Simulation summary

Within HSE, a Ga atom (bonded to 4 O at 1.75 to 1.94 Å; 3.3 Å from the defect's centre; 4.8 Å into the amorphous InGaZnO4 from the interface) at an O vacancy with added H (charge +3; 2.4 Å into the amorphous InGaZnO4 from the interface) in a stack of amorphous InGaZnO4 capped with amorphous SiO2 (model no. 2) (remark: one small model of the interface; includes a wider rearrangement of the stack; an unsure alignment; atoms move off their sites; the passivant doesn't stay bonded at the defect) is found to have an intrinsic-atomic-orbital (IAO) charge of Ga (ground state) of 1.07 e.
A Ga atom (bonded to 4 N at 1.92 to 1.95 Å; 1.9 Å from the defect's centre; 1.7 Å into the GaN from the interface at the N face (000-1) of GaN) at an N dangling bond (backed by three Ga) (charge 0; spin moment 1 μB; 1.2 Å into the GaN from the interface at the N face (000-1) of GaN) in a stack of Al2SiO5 on GaN(0001) was studied in HSE (remark: one small model of the interface), where its intrinsic-atomic-orbital (IAO) charge of Ga (ground state) equals 0.86 e.
Within HSE, a Ga atom (bonded to 3 O at 1.88 to 2.10 Å and 1 Zn at 2.46 Å; 1.4 Å from the defect's centre; 2.7 Å into the amorphous InGaZnO4 from the interface) at an O vacancy (charge 0; 3.9 Å into the amorphous InGaZnO4 from the interface) in a stack of amorphous Al2O3 on amorphous InGaZnO4 (remark: one small model of the interface; includes a wider rearrangement of the stack) is found to have an intrinsic-atomic-orbital (IAO) charge of Ga (ground state) of 0.40 e.
Within HSE, a Ga atom (bonded to 1 O at 1.90 Å and 3 N at 1.91 to 1.94 Å; bonded to the added O; 1.4 Å into the Al0.25Ga0.75N from the interface at the N face (000-1) of Al0.25Ga0.75N) at an N dangling bond (backed by two Ga and one Al) with O in place of the N (charge 0; 1.1 Å into the Al0.25Ga0.75N from the interface at the N face (000-1) of Al0.25Ga0.75N) in a stack of SiO2/Al0.25Ga0.75N (polar faces) (remark: one small model of the interface) is found to have an intrinsic-atomic-orbital (IAO) charge of Ga (ground state) of 0.95 e.